Simulation summary

We ran PBEsol on HfO$_{2}$ with the monoclinic P21/c structure, Ca acceptors on 3.12% of the cation sublattice, O-site vacancies (1.56%) providing charge compensation (in-plane lattice fixed to the polar phase's (001) plane at -3% biaxial strain, most stable orientation of this phase, one Hf$_{31}$CaO$_{63}$ special quasirandom structure) (remark: not checked against measurements) and found that its min(a$_{pc}$, b$_{pc}$, c$_{pc}$) is 4.870 angstrom, its pseudocubic lattice parameter b$_{pc}$, with a$_{pc}$ ≤ b$_{pc}$ ≤ c$_{pc}$ is 5.075 angstrom and its longest pseudocubic lattice parameter is 5.403 angstrom.
When the ligand exchange [NbO(OH)3(H2O)2] + C2H4O2 → [NbO(C2H3O2)(OH)2(H2O)] + 2 H2O in water (ligand, in any protonation state: acetate) is calculated with PBE0-D3(BJ)/SMD//B3LYP-D4 with no outer waters (remark: not checked against measurements, and ωB97M-V/SMD's mean absolute error on binding constants is 8.1 log units), the decimal logarithm of the equilibrium constant K at 25 °C is 3.4.
We ran HSE06 on a Co atom occupying an In lattice site in bixbyite In$_{2}$O$_{3}$ (lowest formation energy configuration for each q) (remark: the supercell may bias an open shell's anisotropy; not checked against measurements) and found that its change in charged-state formation energy at E$_{F}$ = VBM, q = -1, hydrostatic ΔV/V = -1.5% is -56 meV, its change in charged-state formation energy at E$_{F}$ = VBM, q = -1, hydrostatic ΔV/V = +1.5% is 49 meV, its strain-induced change in formation energy of the defect in charge state -1 with the Fermi level at the valence band maximum, most favourable orientation, (001) biaxial strain of -2% is -121 meV, its strain-induced change in formation energy of the defect in charge state -1 with the Fermi level at the valence band maximum, most favourable orientation, (001) biaxial strain of +2% is 23 meV, its formation enthalpy change of the defect in charge state -1 with uniaxial loading along [110] to -1% strain, preferred orientation, Fermi energy at the valence-band edge is -21 meV and its formation enthalpy change of the defect in charge state -1 with uniaxial loading along [110] to +1% strain, preferred orientation, Fermi energy at the valence-band edge is 7 meV.
When a Se atom occupying an O lattice site in ZnInGaO$_{4}$ in No. 160 (ordered model, O site with 1 Ga and 3 Zn nearest neighbors, neutral defect density 1e20 cm⁻³) is calculated with PBEsol (partly with r2SCAN force constants) + T-matrix and Boltzmann transport (remark: the same calculation in r2SCAN missed its lab check; the real, disordered material conducts heat much less well), the average defect scattering rate of 0.5 THz phonons from the force-constant difference alone is 0.0098 ns⁻¹, the average defect scattering rate of 1 THz phonons from the force-constant difference alone is 0.20 ns⁻¹, the average defect scattering rate of 1.5 THz phonons from the force-constant difference alone is 1.6 ns⁻¹, the average defect scattering rate of 2 THz phonons from the force-constant difference alone is 18 ns⁻¹, the average defect scattering rate of 3 THz phonons from the force-constant difference alone is 61 ns⁻¹ and the average defect scattering rate of 4 THz phonons from the force-constant difference alone is 50 ns⁻¹.
We ran PBEsol on r2SCAN+rVV10 geometries on an unsupported (110) nanosheet comprising 7 cationic layers of c-ZrO$_{2}$ (Fm-3m) (pristine surface, fixed symmetry) (remark: not checked against measurements; keeps its phase only while its symmetry is held) and found that its surface energy per unit area (mean of both faces) is 1.45 J/m2, its energy with respect to the bulk monoclinic (P21/c) phase is 615.0 meV per cation and its abs. face-to-face vacuum-level offset is 0.00 eV.
When a substitutional Ni atom in C in No. 227 is calculated with r2SCAN with HSE06 band edges (remark: this method missed its lab check), the highest stable charge q is 2 e and the q$_{min}$ (lowest stable charge state) is -2 e.
We ran HSE06-D3(BJ)//r2SCAN+rVV10 on the reaction [C4H7O2]* + MoCl5 → Cl* + [C4H7O2]MoCl4 at a full inhibitor layer of butanoic acid (bound by nPrCOOH + OH* → C4H7O2* + H2O; 3.4 per nm²) on a-SiO$_{2}$ with a surface OH coverage of 4.1 per nm² (lateral cell area: 1.45 nm²) (remark: not checked against measurements; one patch of a glass that a learned potential made; the separated products may be too high; the slab has a lower form) and found that its reaction energy between isolated reactants and isolated products is 0.17 eV.
We ran r2SCAN+rVV10 on H$_{2}$S on clean TiC(100) (0.82 intact molecules per nm²) (remark: at best metastable, as a reacted form is lower in r2SCAN+rVV10) and found that its surface distortion energy is 0.04 eV, its adsorbate distortion energy is 0.00 eV, its adsorbate-surface interaction energy E$_{int}$ at the adsorbed geometry is -0.59 eV, its dispersion component of the adsorption energy from the nonlocal correlation functional is -0.17 eV, its change in zero-point energy upon adsorption is 0.07 eV and its highest adsorbate harmonic frequency is 2670 cm^-1.